DFT results

PET-OMATPES, in a cluster expansion on structures that the potential relaxed and DFT didn't gives Fe3Al2Si4 [Cmcm] (pair: Al Si) (remark: or higher) a temperature of complete disorder from a cluster expansion fitted to a machine-learned potential of 4000 K.
PET-MAD, in a cluster expansion on structures that the potential relaxed and DFT didn't gives Cu2HgSiSeS3 [Cm] (pair: Cu Hg) (remark: or higher) a temperature of complete disorder from a cluster expansion fitted to a machine-learned potential of 4000 K.